Calculated properties

In5Br4I in C2/m (+1.2% shear strain between [001] and [010]) was studied in r²SCAN (remark: doubtful), where its effective mass of electrons equals 0.28 m0.

beta-KrF2 in #136 (8 GPa) was studied in rVV10, where its effective mass of electrons equals 0.69 m0.

Within r²SCAN, LuLaO3 in #156 (+1.5% axial strain in the [11-20] direction) (remark: doubtful) is found to have an effective mass of electrons of 1.21 m0.

Cd2Mg6S5Te3 in P3m1 (+1% biaxial strain in the (0001) plane, other dimensions held) was studied in r²SCAN, where its effective mass of electrons equals 0.29 m0.

Pb2HfSrO6 in #99 was studied in PBEsol, where its effective mass of electrons equals 0.25 m0.

C16H11ClO in #1 was studied in r2SCAN+D3(BJ) (remark: doubtful), where its effective mass of electrons equals 5.79 m0.

Within LDA, Sc2Si4O11 in P-1 (-0.8% uniaxial strain along [100]) is found to have an effective mass of electrons of 1.84 m0.

Within HSE03, C6H7NO3 in #11 (3 GPa) is found to have an effective mass of electrons of 2.40 m0.